Computed values

Within DFT-PBE, LiIr3 (space group Imm2) is found to have a density of states within about 0.4 eV of the Fermi level of 0.688 states/eV per atom.

Within DFT-r2SCAN, a neutral vacant Fe site (next to 4 Fe and 4 Sn) in Fe3Sn (space group #225) (32-atom cell) is found to have a density of states within about 0.4 eV of the Fermi level of 0.705 states/eV per atom, a spin polarisation near the Fermi level of -52.99 %, a net spin moment of the cell of 56.44 μB and a largest spin moment on one atom of 2.802 μB.

Sc substituting for Zr (next to 6 Ge and 4 Si) in ZrTiSi2Ge2 (space group P2) (1 in 4) was studied in DFT-PBEsol, where its density of states within about 0.4 eV of the Fermi level equals 0.388 states/eV per atom.

TlZn3 (space group #71) was studied in DFT-PBEsol, where its density of states within about 0.4 eV of the Fermi level equals 0.334 states/eV per atom and its highest zone-centre vibration of the computed cell equals 174.1 cm⁻¹.

The (100) surface of TiGeSi (space group Fdd2) (3.7 Å film) was studied in DFT (LDA), where its density of states within about 0.4 eV of the Fermi level equals 0.746 states/eV per atom.

Within DFT-PBEsol, a Mg-for-Pb substitution in Ti3Pb (space group #194) (under +1.2% of biaxial strain in the (0001) plane, 25% Mg) is found to have a density of states within about 0.4 eV of the Fermi level of 1.248 states/eV per atom.

Within DFT-PBE, a neutral Al antisite on the Mo site in MoAl2 (space group #123) (36-atom cell) is found to have a density of states within about 0.4 eV of the Fermi level of 0.408 states/eV per atom.

Within DFT-PBEsol, Sb substituting for Ge in Sn2GeSi (space group Pmm2) (25% Sb) is found to have a density of states within about 0.4 eV of the Fermi level of 0.185 states/eV per atom.

Within DFT-r2SCAN, a neutral Fe vacancy in FeI2 (space group P-3m1) (27-atom cell) is found to have a density of states within about 0.4 eV of the Fermi level of 0.480 states/eV per atom, a spin polarisation near the Fermi level of -94.40 %, a net spin moment of the cell of 34 μB and a largest spin moment on one atom of 3.682 μB.

Within DFT-PBE, a Mo-for-Ti substitution in HfTi2N3 (space group #164) (12.5% Mo) is found to have a density of states within about 0.4 eV of the Fermi level of 0.382 states/eV per atom.

Within DFT-PBEsol, a neutral vacant Mo site in NbMoB4 (space group #191) (24-atom cell) is found to have a density of states within about 0.4 eV of the Fermi level of 0.325 states/eV per atom.

Ti3CN2 (space group P-3m1) was studied in DFT-r2SCAN, where its density of states within about 0.4 eV of the Fermi level equals 0.363 states/eV per atom.

Within r2SCAN+D3(BJ), a Zn-for-Al substitution (site 2 of 2) in Cu15Al4 (space group #123) (12.5% Zn) is found to have a density of states within about 0.4 eV of the Fermi level of 0.297 states/eV per atom.

A Mo-for-Nb substitution in TiNbAl6 (space group #65) (1 in 4) was studied in DFT-PBEsol, where its density of states within about 0.4 eV of the Fermi level equals 0.313 states/eV per atom.

A Ge-for-Al substitution (site 2 of 2) in D022 VAl3 (1 in 27) was studied in LAK, where its density of states within about 0.4 eV of the Fermi level equals 0.192 states/eV per atom.

CaMg4Y (space group #216) was studied in DFT-PBEsol, where its density of states within about 0.4 eV of the Fermi level equals 0.813 states/eV per atom.